gaseous SiMe3(NH2) (name: aminotrimethylsilane) was studied in ωB97M-V without VV10//ωB97X-D3(BJ) (remark: not checked against measurements), where its isotropic static electronic polarizability equals 11.0 Å3. CH2CN(a) → CHCN(a) + H(a) on TiN(100)-N/Ti was studied in rev-vdW-DF2 (remark: this method missed its lab check), where its reaction barrier measured from the adsorbed reactant equals 1.76 eV.